First-principles data

In2SnSi3O11 (P1) by rev-vdW-DF2 (remark: doubtful) => hole eff. mass (directional harmonic avg.) 5.460 m0
orthorhombic Li5PS4Cl2 (#38), -4.5% [010] uniaxial strain, lateral dimensions fixed by DFT (PBEsol) => calculated direct band gap 2.560 eV
trigonal AlSiSb (#156), biaxial ε∥ = +3%, (11-20) plane by MACE-MPA-0 (machine-learned potential) => ΔE vs. the undeformed cell 15.07 meV atom⁻¹, mean in-plane normal stress in the tension-positive convention 2.931 GPa
orthorhombic TiVCr (#74) by r2SCAN meta-GGA => ρ 5.957 g/cm³, average nearest-neighbour interatomic distance 2.531 Å, lattice parameter a 4.655 Å, lattice parameter b 5.260 Å, lattice parameter c 6.867 Å, mean bond length between the V site and its 16 nearest neighbours 2.921 Å
monoclinic Bi2SO5 (#8), under 5 GPa by DFT-LDA => calculated band-gap energy 1.8 eV
orthorhombic CuAgGa4As2Te4 (#21), under 8 GPa by HSE06 hybrid DFT => average volume per atom 24 A^3/atom
As2O2Se (I4/mmm) by MS0 => formation energy -0.5 eV/atom
tetragonal CoNi2Ge (#123) by HSE06 hybrid DFT => mean density of states in a window of roughly ±0.2 eV centred on EF 0.329 states/eV per atom, spin polarization near EF -4.39 %, highest spin magnetic moment among all atomic sites 1.625 μB
orthorhombic AlTaO4 (#36) by HSE06+BSE => Eb^exc of the direct-exciton ground state 1.058 eV, excitation energy of the lowest-lying bright excitonic state 3.925 eV, refractive index at 589 nm including excitonic effects 2.118
SnSTe (Cm) by rVV10 => average volume per atom 31 A^3/atom
monoclinic Y2Ag2Ga3 (#12) by HSE06 hybrid DFT => average volume per atom 20 A^3/atom
tetragonal Nb3MnFe2 (#123) by PBEsol+DMFT => largest long-lived d-shell local moment in the paramagnetic state 0.962 μB, largest instantaneous d-shell magnetic moment 1.932 μB, quasiparticle mass enhancement 2.330
hexagonal Ni3GeTe2 (#194) by optB88-vdW (remark: doubtful: it includes the strain energy of another functional's geometry) => formation energy -0.1 eV/atom
Ta3SnC4 (Pm) by HSE06 hybrid DFT => mean density of states in a window of roughly ±0.2 eV centred on EF 0.308 states/eV per atom
triclinic SrCaPd2CuGe3 (#1), uniaxially strained by +2% along [001] by r2SCAN+SOC => mean density of states in a window of roughly ±0.4 eV centred on EF 0.530 states/eV per atom
orthorhombic TaPt6Pb (#38) by PET-MAD-S 1.6 (machine-learned potential) => average volume per atom 17 A^3/atom